First-principles data

We ran vdW-DF2 on K4Ta3NbO12 (space group Im-3m) (remark: doubtful) and found that its hole effective mass (harmonic mean over directions) is 1.610 mₑ.
When CsHSe (space group P21/m) is calculated with EV93, the hole effective mass (harmonic mean over directions) is 1.224 mₑ.
We ran optB86b-vdW on Mg4Zn2S4TeSe (space group Cm) and found that its hole effective mass (harmonic mean over directions) is 0.626 mₑ.
When Li2CdSnTe3Se (space group Cm) is calculated with r2SCAN, the hole effective mass (harmonic mean over directions) is 0.414 mₑ, the frequency of the highest optical mode at Γ in the computed cell is 345.8 cm⁻¹ and the formation energy referenced to the I-42m phases of Li2CdSnTe4 and Li2CdSnSe4 is 4.670 meV per atom.
When Y3ScS6 (space group Cm) is calculated with rVV10, the hole effective mass (harmonic mean over directions) is 0.978 mₑ, the Hill shear modulus is 18.17 GPa, the VRH Young's modulus is 47.14 GPa, the frequency of the highest optical mode at Γ in the computed cell is 315.9 cm⁻¹, the formation energy referenced to the P-3m1 phases of Sc2S3 and Y2S3 is 12.33 meV per atom and the ν (Hill average) is 0.297.
When RbAgAu2Se2 (space group C2/m) is calculated with LDA, the hole effective mass (harmonic mean over directions) is 0.342 mₑ.
We ran PBEsol on rock-salt cesium fluoride (uniaxial strain ε = +0.8% along [001]) (remark: doubtful) and found that its hole effective mass (harmonic mean over directions) is 1.815 mₑ.
We ran PBEsol on Ca2SiSe2S2 (space group Cc) and found that its hole effective mass (harmonic mean over directions) is 1.234 mₑ, its Hill shear modulus is 20.21 GPa, its VRH Young's modulus is 51.65 GPa, its frequency of the highest optical mode at Γ in the computed cell is 524.8 cm⁻¹, its formation energy referenced to the Ama2 phases of Ca2SiS4 and Ca2SiSe4 is -5.008 meV per atom and its ν (Hill average) is 0.278.
We ran r²SCAN+D3(BJ)-ATM on Lu3ScN2O3 (space group Cm) and found that its hole effective mass (harmonic mean over directions) is 2.698 mₑ.
When Na2In2Se3Te (space group C2) is calculated with r2SCAN, the hole effective mass (harmonic mean over directions) is 0.541 mₑ.
When ZnIn3PTeSe3 (space group P1) is calculated with r2SCAN, the hole effective mass (harmonic mean over directions) is 0.260 mₑ, the frequency of the highest optical mode at Γ in the computed cell is 327.3 cm⁻¹ and the formation energy referenced to the P1 phases of ZnIn3PTe4 and ZnIn3PSe4 is 5.301 meV per atom.
When ordered CaSe0.8Te0.2 (space group I4/m) is calculated with WC, the hole effective mass (harmonic mean over directions) is 0.364 mₑ, the Hill shear modulus is 32.35 GPa, the VRH Young's modulus is 79.81 GPa, the elastic stiffness coefficient c11 is 106.6 GPa and the elastic stiffness coefficient c12 is 26.79 GPa.
When Ca2WSeO8 (space group I-4) is calculated with LDA (remark: doubtful), the hole effective mass (harmonic mean over directions) is 3.135 mₑ.
When Ag2GeSiSe4 (space group Fmm2) is calculated with MN15-L, the hole effective mass (harmonic mean over directions) is 0.592 mₑ.
When LiIrSe2 (space group P-3m1) is calculated with LDA, the hole effective mass (harmonic mean over directions) is 0.497 mₑ.
We ran r2SCAN on LaPtAsO6 (space group P312) and found that its hole effective mass (harmonic mean over directions) is 2.789 mₑ.
When CsK3H4O4 (space group P1) is calculated with PBEsol (remark: doubtful), the hole effective mass (harmonic mean over directions) is 2.594 mₑ.
When Rb3AgI4 (space group Cmmm) is calculated with r2SCAN (remark: doubtful), the hole effective mass (harmonic mean over directions) is 2.376 mₑ.
We ran HSE03 on BaCaH2O2At2 (space group Cm) and found that its hole effective mass (harmonic mean over directions) is 0.881 mₑ, its Hill shear modulus is 6.31 GPa, its VRH Young's modulus is 17.25 GPa, its frequency of the highest optical mode at Γ in the computed cell is 3810 cm⁻¹, its formation energy referenced to the C2/m phases of CaHOAt and BaHOAt is 14.04 meV per atom and its ν (Hill average) is 0.367.
We ran r2SCAN on Rb2LiAlCl6 (space group Fm-3m) (remark: doubtful) and found that its hole effective mass (harmonic mean over directions) is 1.329 mₑ.
When KNaSnPbBr6 (space group R3) is calculated with LDA, the hole effective mass (harmonic mean over directions) is 0.490 mₑ.
When Sn2Bi2TeS4 (space group Cm) is calculated with r2SCAN, the hole effective mass (harmonic mean over directions) is 0.217 mₑ, the frequency of the highest optical mode at Γ in the computed cell is 247.6 cm⁻¹ and the formation energy referenced to the Cm phases of Sn2Bi2Te5 and Sn2Bi2S5 is -3.138 meV per atom.
When Cd3HgZn2Te6 (space group Cm) is calculated with rev-vdW-DF2, the hole effective mass (harmonic mean over directions) is 0.089 mₑ.
We ran MS-PBEl on Al2C3N6 (space group R-3c) and found that its hole effective mass (harmonic mean over directions) is 1.297 mₑ.
We ran r²SCAN+rVV10+SOC on LaH2I (space group P-3m1) and found that its hole effective mass (harmonic mean over directions) is 1.470 mₑ.
We ran vdW-DF3-opt1 on Sr2Al2Si2PN5 (space group P1) and found that its hole effective mass (harmonic mean over directions) is 0.888 mₑ.
We ran r²SCAN+D3(BJ) on BeHg2Zn2Te5 (space group R3m) and found that its hole effective mass (harmonic mean over directions) is 0.180 mₑ.
When CsNaZnO2 (space group C2/c) is calculated with PBEsol, the hole effective mass (harmonic mean over directions) is 1.582 mₑ, the Hill shear modulus is 20.09 GPa, the VRH Young's modulus is 53.85 GPa, the ν (Hill average) is 0.340 and the longitudinal wave velocity of the polycrystalline aggregate is 4.014 km s⁻¹.
When YBiO2S (space group P3m1) is calculated with TASK, the hole effective mass (harmonic mean over directions) is 0.690 mₑ.
When CuMg2GaS4 (space group I-4) is calculated with PBEsol+U, the hole effective mass (harmonic mean over directions) is 0.617 mₑ.
When Be2Zn2Te3S (space group Pm) is calculated with r²SCAN+SOC (remark: doubtful), the hole effective mass (harmonic mean over directions) is 0.311 mₑ.
We ran AM05 on Al4N3P (space group Cm) and found that its hole effective mass (harmonic mean over directions) is 0.389 mₑ.